Calculated properties

| Compound | Space group | Case | Method | Remark | net spin moment [Bohr magnetons per atom] |
|---|---|---|---|---|---|
| NbMnRuAl | F-43m, cubic | - | OFR2 | - | 0.24 |
| Mg2NiCoSb2 | Ibam | - | DFT-r2SCAN | - | 0.24 |
| ScCr2Ga4 | I4/mmm | - | PBEsol+SOC | - | 0.07 |
| YCrO4 (yttrium chromate(V)) | I4_1/amd, tetragonal | - | BLYP | - | 0.17 |
| Ruddlesden-Popper Sr3Fe2O6 (101) surface | I4/mmm, tetragonal | 11.2 Å film | r2SCAN+rVV10 | not the ground state | 0.88 |
| Fe3PtNi2 | - | (110) film, about 7 Å thick (on the ordered crystal's own axes), with Mn for the outermost Fe | DFT-r2SCAN | - | 2.12 |
| CoPt3Cu3Ni | C2 | - | DFT-HSE06 | - | 0.49 |
| MnAl | - | (100) film, about 8 Å thick (on the ordered crystal's own axes), with Ga for the outermost Al | MS-PBEl | - | 1.38 |
| Ni8Cu3 (100) surface | C2/m, monoclinic | 3.8 Å film | DFT-r2SCAN | - | 0.55 |
| Co2Ni3 (110) surface | I4/mmm, tetragonal | 5.2 Å film | WC | - | 1.17 |
| FeN4 (iron tetranitride) | P-1, triclinic | (110)-oriented surface, 3.6 Å film | MVS | - | 0.40 |
| VSe5 | Cmcm, orthorhombic | two-dimensional (2D) nanosheet, 1 layer | r2SCAN+D3(BJ) | - | 0.17 |